Computed values

rhombohedral SrVO₂ in R3̄m, rhombohedral by HSE06 (remark: not the ground state) → mean atomic volume 13.0 Å3/atom
cubic BeZn₃Te₄ in P4̄3m, cubic, +1.5% biaxial strain parallel to (001) by MACE-MPA-0 (machine-learned potential) → mean atomic volume 28.3 Å3/atom
monoclinic MgSnSSe in C2/m, monoclinic by r²SCAN+rVV10+SOC → mean atomic volume 22.5 Å3/atom
monoclinic Sc₃AsS₂Se₄ in Cm, monoclinic, +0.75% uniaxial deformation along [010] by HSE06+D3(BJ) → mean atomic volume 21.6 Å3/atom
trigonal HfSn₃SSe₇ in P3m1, trigonal, -1.2% biaxial strain parallel to (0001) by LDA → mean atomic volume 23.5 Å3/atom
tetragonal Ca₃SnSe₄ in P4/mmm, tetragonal, at a pressure of 1 GPa by vdW-DF3-opt1 → mean atomic volume 25.4 Å3/atom
Ga3AlN3As in R3m by PBEsol → mean atomic volume 13.6 Å3/atom
monoclinic RbTlPdF₃Br in Pm, monoclinic by PBEsol → mean atomic volume 22.2 Å3/atom
C54 RuAl₂ by r2SCAN → mean atomic volume 13.7 Å3/atom
monoclinic Ag₂In₂TeSe₃ in C2, monoclinic by MACE-MPA-0 (machine-learned potential) → mean atomic volume 30.6 Å3/atom
Ge3Si3C2 in Pmm2, at 4.5 GPa by r2SCAN → mean atomic volume 15.3 Å3/atom
trigonal Ga₅Al₃TeSe₇ in P3m1, trigonal, -1.5% biaxial strain parallel to (0001) by rVV10 → mean atomic volume 25.9 Å3/atom